Computed values

At the r2SCAN level, the (100) surface of orthorhombic Co₂Ge (Pnma) (4.9 Å slab) shows a magnetization M of 1.03 μB/atom.
At the r2SCAN level, a 2D slab of Ga₈Te₃Se₅ shows an a-axis length of 3.900 angstrom, a length of lattice vector b of 13.46 angstrom and a thickness between the outermost atoms of 4.953 angstrom.